[DFT-r2SCAN] ZnTe [F-43m], P on Te's site next to interstitial H, in its lowest form at each charge (remark: not checked against measurements): lowest principal elastic dipole moment at charge 0 (positive sign: defect expands the lattice) = -2.4 eV, intermediate eigenvalue of the elastic dipole tensor in charge state 0 (positive for lattice expansion) = -2.4 eV, largest principal value of the elastic dipole tensor in charge state 0 (positive for lattice expansion) = 0.3 eV